With r2SCAN+D3(BJ), we obtain for La4MoS2SeTe8 [No. 8] (remark: doubtful) an average DOS within approximately ±0.4 eV of the Fermi level of 0.379 states/eV per atom.

Calculations on the (010) surface of CaY5Se6 [C2/m] (12.1 Å film) with BEEF-vdW yield an average DOS within approximately ±0.2 eV of the Fermi level of 0.573 states/eV per atom.

With DFT-HSE06, we obtain for a neutral indium-on-bismuth antisite (In(Bi)) in Bi2In9Sn [No. 123] (24-atom host supercell) (remark: doubtful: the cells may differ in a second way, such as a distortion that only some of them made, so their differences needn't come from the stated change) an average DOS within approximately ±0.4 eV of the Fermi level of 0.414 states/eV per atom.

Calculations on a (100) surface slab of GaSb (~14 Å thick) with DFT (LDA) yield an average DOS within approximately ±0.2 eV of the Fermi level of 0.442 states/eV per atom.

With PET-OMat-S (machine-learned potential), we obtain for BiS2Sc3Se4 [No. 11] a shear sound speed (polycrystalline) of 2.179 km/s and a Debye temperature (elastic) of 253.7 K.

With r2SCAN+SOC, we obtain for Pt2Si2Th [No. 69] a Debye temperature (elastic) of 250.0 K.

Calculations on a substitutional bismuth impurity at the selenium site (Bi(Se)) (site 2 of 4) in Mo4S6Se4Ta [No. 8] (site fraction 1/8) with r2SCAN+D3(BJ) yield a ΔE_sub of 2.17 eV.

Calculations on the Au2InSn(11-20) surface [No. 160] (5.9 Å thick layer) with DFT-HSE06 (remark: doubtful) yield an E_vac − EF of 4.30 eV.

With r2SCAN+D3(BJ), we obtain for a two-dimensional (2D) nanosheet of Cl6HgPt [No. 12] (3 monolayers) a CBM depth below vacuum of 5.51 eV.

Calculations on Ge5Si [No. 12] with GLLB-SC yield a hole effective mass (harmonic mean over directions) of 0.071 m_e.

With DFT-HSE06, we obtain for a neutral palladium monovacancy (V(Pd)) (site 3 of 3) in CuIn2Pd5 [No. 55] (32-atom cell, chemical potentials of the pure elements) (remark: doubtful: it includes the strain energy of another functional's geometry) an energy of formation of 1.58 eV.

Calculations on a substitutional silicon impurity at the gallium site (Si(Ga)) in GaRu4Zr3 [No. 166] (site fraction 1/4) with rev-vdW-DF2 (remark: doubtful: it includes the strain energy of another functional's geometry) yield a ΔE_sub of -0.25 eV.